First-principles data

## PbCdS2 (space group Cm)
r2SCAN meta-GGA results
formation enthalpy: -0.67 eV per atom

## Hf2Ti3Al (space group P-6m2)
r2SCAN meta-GGA results
largest site-resolved magnetic moment: 0.67 Bohr magnetons
magnetization: 0.08 T
absolute DOS spin polarization at EF: 19 %

## ScMg2Ni6B2P (space group R-3m, No. 166)
r2SCAN meta-GGA results
magnetic moment: 0.00 Bohr magnetons per atom

## Rb2Hg3Se4 (space group Ibam, No. 72)
HSE06 hybrid DFT results
theoretical minimum vertical gap between the valence and conduction bands: 2.21 eV